Mg$_3$BaO$_4$ (space group Pm$\bar{3}$m, #221); LDA (remark: doubtful: it includes the strain energy of another functional's geometry); energy of mixing from MgO and BaO in the Fm-3m structure: 688.9 meV/atom